trigonal SrTlO$_{6}$I (P312, trigonal); MACE-MPA-0 (machine-learned potential); isotropic shear modulus μ (Hill approximation) 29.06 GPa; VRH Young's modulus 76.40 GPa; elastic modulus C$_{11}$ 147.9 GPa; elastic modulus C$_{12}$ 88.95 GPa; elastic modulus C$_{13}$ 35.23 GPa; elastic modulus C$_{33}$ 72.44 GPa
Yb2PdAuSb2 (P-4m2); r²SCAN; softest optical mode frequency at q = 0 (negative if unstable) 60.84 cm-1